First-principles data

| Compound | Space group | System | Functional | Remark | Result |
|---|---|---|---|---|---|
| isolated slab with 5 metal-atom layers built from bulk antipolar Pbca Hf₀.₅Zr₀.₅O₂ in the (211) orientation | - | indexed on a 10.0 × 5.2 × 5.1 Å cell, Hf and Zr in alternate planes, with 8 H2O taken up on each face per 90 Å² cell | r2SCAN+rVV10 | not checked against measurements | σ_surf along the 7.29 Å cell vector (tension-positive convention) 0.61 N/m; surface stress ⊥ 7.29 Å cell edge (+ tensile, − compressive) -0.02 N/m; absolute off-diagonal component of the surface stress tensor, with one axis along the 7.29 Å cell edge 0.02 N/m |
| amorphous SiO₂ with an areal OH density of 4.1 groups/nm² | - | reaction O-H* + O-Si(nPr)Cl2* → (O)2Si(nPr)Cl* + HCl (later ligand exchange; following O-H* + Si(nPr)Cl3 → O-Si(nPr)Cl2* + HCl; the grafted Si is bonded to one O of the surface), 1.45 nm² cell | transition-state theory on HSE06-D3(BJ)//r2SCAN+rVV10 | r2SCAN+rVV10 missed its lab check on barriers; a higher saddle may lie on the way; one patch of a glass that a learned potential made | decadic logarithm of the kinetic constant for passing over the barrier, k in s⁻¹, at 100 °C -6.4; decadic logarithm of the kinetic constant for passing over the barrier, k in s⁻¹, at 200 °C -2.6; decadic logarithm of the kinetic constant for passing over the barrier, k in s⁻¹, at 300 °C -0.1; decadic logarithm of the kinetic constant for passing over the barrier, k in s⁻¹, at 400 °C 1.6 |
| reaction Al(N(CH3)2)2(iPr-amd)* → Al(N(CH3)2)(iPr-amd)* + N(CH3)2* on Al/Co-terminated CoAl(110) | - | iPr-amd: N,N'-diisopropylacetamidinate | harmonic transition-state theory on r2SCAN+rVV10//rev-vdW-DF2 | the same calculation in rev-vdW-DF2 missed its lab check on barriers; the slab's lower magnetic state isn't used | base-10 logarithm of the forward reaction rate constant in s⁻¹ at 200 °C 8.5; base-10 logarithm of the forward reaction rate constant in s⁻¹ at 300 °C 9.3; base-10 logarithm of the forward reaction rate constant in s⁻¹ at 400 °C 9.9; log10 of the backward rate constant in site⁻¹ s⁻¹ at 300 °C and unit coverages -1.2; log10 of the reaction probability per incident gas molecule at 300 °C 0.0 |
| oxygen vacancy with 2 incorporated hydrogen atoms near the interface of amorphous Al₂O₃ on amorphous InGa₃Zn₂O₈ | - | 2.6 Å into the amorphous InGa3Zn2O8 from interface 1 | DFT-r2SCAN | one site in one model; includes a wider rearrangement of the stack; a lower structure may be missing; not checked against measurements | binding energy (positive if bound) relative to 2 separate atoms of interstitial H 5.5 Å into the amorphous InGa₃Zn₂O₈, Fermi level at the CBM of amorphous InGa₃Zn₂O₈ -0.44 eV |
| clean TiO₂ anatase (101) | - | ordered monolayer of the thiol C10H5F17S (R-SH → RS* + H*, R = 1H,1H,2H,2H-perfluorodecyl, H* on a surface anion), 3.45 molecules per nm², 2 per cell | rev-vdW-DF2 | protons moved, so the layer isn't quite the equation's product | no. of gauche bonds in tails 0 per cell; mean count of surface attachment bonds 1 per molecule; average S–Ti bond length (molecule–surface) 2.60 Å |
| Ta(HBr)(NH)Br₃* → Ta(NH)Br₃* + HBr* on the N-terminated ε-TaN(101̄1) surface | - | - | r2SCAN+rVV10//rev-vdW-DF2 | this method puts whole depositions too far uphill | ΔrE for separately adsorbed species -0.98 eV |
| native copper oxide modeled as Cu₂O(100) with 5.6 bridging OH nm⁻² | - | tetrakis(dimethylamido)zirconium adsorbed, 1.43 nm² cell | transition-state theory on HSE06-D3(BJ)//r2SCAN+rVV10 | not checked against measurements; includes a rearrangement of the surface | activation energy of non-dissociative desorption at 250 °C (Arrhenius) 1.42 eV; lg(k_des/s⁻¹), molecular desorption, T = 150 °C 6.2; lg(k_des/s⁻¹), molecular desorption, T = 250 °C 9.4; lg(k_des/s⁻¹), molecular desorption, T = 350 °C 11.6 |
| the gas-phase addition MoO2F2 + CH3OH → MoO(CH3O)(OH)F2 | - | - | ωB97X-D3(BJ) | - | q_Hirshfeld(Mo) in the first reactant 1.10 e; reacting H-O bond distance in reactant 2 0.96 Å; H-O Mayer BO (reacting bond, reactant 2) 0.98 |
| As-doped Ge (Fd-3m, 3.12 at.% substitutional As, 1.4×10²¹ cm⁻³) | - | periodic array of neutral dopants, at the undoped r2SCAN lattice, no spin-orbit coupling, conduction band edge taken at L | DFT-r2SCAN | not checked against measurements; the Fermi level is uncertain; the sampled k-points may miss some valleys | Fermi level position with respect to the conduction band edge (EF − Ec) 0.514 eV |
| conversion of surface-bound cyclo[C(CHCH)CHCHCHCH] to cyclo[C(CHC)CHCHCHCH] by O adatoms, with OH* as co-product, on Co(0001) | - | - | rev-vdW-DF2 | close to its periodic image, so may depend on the cell's size | d(C–H) at the transition state for the bond being cleaved 1.43 Å; dTS(H-O), forming bond 1.25 Å; magnitude of the imaginary frequency at the transition state in the rigid-slab approximation 1531 cm⁻¹; q_Bader(ads) at the TS -1.62 e; zero-point energy correction to the forward activation energy -0.12 eV |
| gas-phase reaction CrI3 → CrI2 + I | - | - | PBE0-D3(BJ) | - | Cr-I bond length to the leaving ligand in the reactant 2.485 Å; Wiberg-Mayer bond order to the leaving group (total) 0.90; reciprocal of the compliance constant of the bond that breaks 165 N/m; atoms-in-molecules (AIM) charge on the leaving ligand in the reactant -0.39 e; electronic bond dissociation energy without fragment relaxation 195 kJ/mol |
| hexagonal indium(III) nitride | P6₃mc | C on In's site at the inversion domain boundary of the type IDB* on (10-10), charge +1 | PBEsol on r2SCAN geometries | not checked against measurements | segregation energy at the site closest to the fault plane (negative = bound) -0.215 eV |